Q: What does r2SCAN give for Ca2CoRu3Ge4 (space group #115)?
A: The net magnetization is 0.00 μB/atom.

Q: What does r2SCAN+U give for LiMn(AsO4)(CO3) (space group #4)?
A: The As NQCC (absolute value) is 18.5 MHz and the highest pure quadrupole resonance frequency of arsenic is 9.84 MHz.

Task: estimate the r2SCAN result for Zr2Se3 (space group P-31c).
Answer: V/N 23.7 A^3/atom

Task: estimate the r2SCAN result for Ba2BiF8 (space group #44).
Answer: elastic tensor component C44 26.1 GPa, elastic tensor component C55 27.6 GPa and elastic tensor component C66 44.1 GPa